r2SCAN+rVV10 gives SiMe3Cl adsorbed on fluorinated monoclinic HfO2(001), with 7.6 bridging F per nm² (coverage 0.95 × 10¹⁴ cm⁻², molecular state) (remark: one of several forms of this termination; the surface is metastable, as it has a lower form; at best metastable, as a reacted form is lower in r2SCAN+rVV10) a shortest Cl(adsorbate)-Hf(surface) bond length of 2.81 Å and a largest change in Si-Cl bond length on adsorption of 0.055 Å.